## HfO$_2$ (space group Pca2$_1$), interstitial H, charge 0, spin 1/2, about C1 symmetry, nucleus: Hf with 7 O at 2.03 to 2.27 Å, 4.66 Å from the atom with the most spin
r2SCAN on HSE06 geometries results
remark: hardly checked against measurements for such a metal; this charge is never the stable one; the electron may be partly the host's own; the orbital term is left out, and may be large; the isotropic part lacks core polarization
isotropic component of the ¹⁷⁷Hf hyperfine tensor: 19.6 MHz
axial part (A∥ − A$_{iso}$)/2 of the ¹⁷⁷Hf hyperfine tensor: 0.59 MHz